## α-cristobalite SiO<sub>2</sub>(101) surface with 4.9 NH<sub>2</sub>/nm², band of the umbrella of CH3 bonded to C (3 modes per cell) at the reacting site after the step N-H* + Hf(NEtMe)4 → N-Hf(NEtMe)3* + HNEtMe, 1.6 nm² supercell
r²SCAN+rVV10 results
remark: one of several forms of this termination; the product may have lower forms
portion of the band attributable to the stated motion: 75 %